## bare Ir(111), surface Ir atom (bonded to H and 9 Ir, and to C of the adsorbate; 0.1 Å above the adsorbate-free surface's top heavy atom) beside reacted dicobalt hexacarbonyl tert-butylacetylene (split into C10H9Co2O4 (on Ir), 2 × CO (on Ir) and H (on Ir)), coverage 0.63 per nm²
r2SCAN ΔSCF on r2SCAN+rVV10 geometries results
remark: its lab check passed, but had no case like this; other products may be lower
Ir 4f7/2 binding energy (referenced to the Fermi level, calibrated to one measured line): 60.55 eV
Ir 4f7/2 binding energy shift relative to the substrate peak: -0.26 eV
initial-state term of ΔEB(Ir 4f7/2) relative to the substrate line: -0.37 eV
screening component of the substrate-referenced iridium 4f7/2 binding-energy shift: 0.11 eV